DFT results

Ba3Ge2Sb2 (Immm) by r2SCAN+rVV10 => color coordinate L* 65, a* (CIELAB colour) 0.00, b* value -4, colour coordinate C* (CIELAB) 4
TaMnPt$_2$ (P4/mmm) by DFT-r2SCAN => color coordinate L* 80, a* (CIELAB colour) 1, b* value 0.00, colour coordinate C* (CIELAB) 1
ScAuAl$_4$Ge$_2$ (R$\bar{3}$m) by DFT-r2SCAN => color coordinate L* 78, a* (CIELAB colour) -3, b* value 3, colour coordinate C* (CIELAB) 4
HfZrSb (I4/mmm) by DFT-r2SCAN => color coordinate L* 75, a* (CIELAB colour) 4, b* value 8, colour coordinate C* (CIELAB) 9
Pd$_5$CuP (P4/mmm) by DFT-r2SCAN => color coordinate L* 78, a* (CIELAB colour) 1, b* value 0.00, colour coordinate C* (CIELAB) 1
PtAg4Au (C2/m) by DFT-r2SCAN => color coordinate L* 81, a* (CIELAB colour) 2, b* value 5, colour coordinate C* (CIELAB) 5
Ti4CuO2 (Cmcm) by DFT-r2SCAN => color coordinate L* 79, a* (CIELAB colour) -1, b* value 1, colour coordinate C* (CIELAB) 1
HfSi2 (P6222) by DFT-r2SCAN => color coordinate L* 78, a* (CIELAB colour) -3, b* value 2, colour coordinate C* (CIELAB) 4
Sn$_3$SeS$_2$ (C2/c) by r2SCAN+rVV10 => color coordinate L* 81, a* (CIELAB colour) 0.00, b* value -4, colour coordinate C* (CIELAB) 4
ZrSb (P6$_3$/mmc) by r2SCAN+rVV10 => color coordinate L* 72, a* (CIELAB colour) -5, b* value 1, colour coordinate C* (CIELAB) 5
Ru$_2$NbAl (P4/mmm) by DFT-r2SCAN => color coordinate L* 80, a* (CIELAB colour) -1, b* value 2, colour coordinate C* (CIELAB) 2
Ti5CoZn4 (P4/mmm) by DFT-r2SCAN => color coordinate L* 76, a* (CIELAB colour) 1, b* value 1, colour coordinate C* (CIELAB) 1
Sr$_2$Pd$_4$Bi$_3$Sb (P$\bar{4}$m2) by r2SCAN+rVV10 => color coordinate L* 73, a* (CIELAB colour) 14, b* value 17, colour coordinate C* (CIELAB) 22
Sc$_8$As$_3$Te$_4$S (R$\bar{3}$m) by DFT-r2SCAN => color coordinate L* 63, a* (CIELAB colour) 1, b* value 2, colour coordinate C* (CIELAB) 2
CaZnGe (Pnma) by DFT-r2SCAN => color coordinate L* 78, a* (CIELAB colour) -2, b* value -5, colour coordinate C* (CIELAB) 5
La$_3$BiS$_2$ (P$\bar{3}$m1) by r2SCAN+rVV10 => color coordinate L* 58, a* (CIELAB colour) -2, b* value -7, colour coordinate C* (CIELAB) 8